{"formula": "Hg2SiTe4", "sg": "I-4", "xc": "r2SCAN+rVV10", "electron effective mass m* [m_0]": 0.14}
{"formula": "Ga2Cr4O9 (gallium chromium oxide)", "sg": "P-3c1", "xc": "r2SCAN+U", "electron effective mass m* [m_0]": 3.70}
{"formula": "C14H18Cl2N2O2Ti", "sg": "Cc", "xc": "r2SCAN+rVV10", "electron effective mass m* [m_0]": 20.00}
{"formula": "VPO4", "sg": "Cc", "xc": "r2SCAN+U", "electron effective mass m* [m_0]": 11.00}
{"formula": "C8H9IO2", "sg": "Cmc21", "xc": "r2SCAN+rVV10", "electron effective mass m* [m_0]": 3.50}
{"formula": "MgZn3F8", "sg": "Cm", "xc": "r2SCAN", "electron effective mass m* [m_0]": 0.53}
{"formula": "RbMgTiF6", "sg": "Imma", "xc": "r2SCAN+U", "electron effective mass m* [m_0]": 10.00}
{"formula": "K4SiSe4", "sg": "P42/nmc", "xc": "r2SCAN+rVV10", "electron effective mass m* [m_0]": 0.38}